According to r²SCAN+rVV10, a (010)-oriented surface of monoclinic MoW2Ta2 [Cm] (9.0 Å thick) has a density of states within about 0.2 eV of the Fermi level of 0.728 states/eV per atom.
According to DFT-PBE, the (110) surface of L10 AuCu [P4/mmm] (8.0 Å film) has a density of states within about 0.2 eV of the Fermi level of 0.256 states/eV per atom.
At the DFT-PBE level, a (100)-cut slab of BiIn (thickness ≈ 7 Å, As substituted for the outermost Bi) (remark: doubtful) shows a density of states within about 0.2 eV of the Fermi level of 0.293 states/eV per atom.
At the DFT-PBEsol level, a (001)-oriented surface of rock-salt ScN (11.2 Å thick) shows a density of states within about 0.2 eV of the Fermi level of 0.016 states/eV per atom.
According to DFT-PBEsol, tetragonal PdFeV2 [P4/mmm] has a density of states within about 0.2 eV of the Fermi level of 1.054 states/eV per atom and a mean Fermi velocity of 2.550 10⁵ m/s.
At the PBE+D3(BJ) level, a two-dimensional crystal of monoclinic PtTiSTe3 [Pm] (1L) shows a density of states within about 0.2 eV of the Fermi level of 0.268 states/eV per atom.
At the PBE+D3(BJ) level, a two-dimensional crystal of monoclinic SnTaS2Se2 [Pm] (N = 2 layers) shows a density of states within about 0.2 eV of the Fermi level of 0.408 states/eV per atom.
At the DFT (LDA) level, a (010)-cut slab of Al2Ti (thickness ≈ 12 Å, Co substituted for the outermost Al) shows a density of states within about 0.2 eV of the Fermi level of 0.997 states/eV per atom and a largest spin moment on one atom of 0.000 μB.
According to r²SCAN+SOC, a (110)-cut slab of GaPt (thickness ≈ 10 Å, Ge substituted for the outermost Ga) has a density of states within about 0.2 eV of the Fermi level of 0.367 states/eV per atom.
According to RPBE, a (0001)-oriented surface of heazlewoodite (Ni3S2) (9.5 Å thick) has a density of states within about 0.2 eV of the Fermi level of 0.946 states/eV per atom.
At the DFT-PBEsol level, a (010)-oriented surface of monoclinic HfZrSi2 [P2_1/m] (3.8 Å thick) shows a density of states within about 0.2 eV of the Fermi level of 0.629 states/eV per atom.
At the DFT (r2SCAN) level, HfSeTe [P3m1] shows a density of states within about 0.2 eV of the Fermi level of 0.144 states/eV per atom.